r²SCAN+U predicts that FeInF5 (Immm) has a convex hull distance ΔE_hull of 88 meV/atom and a ρ of 4.17 g cm⁻³.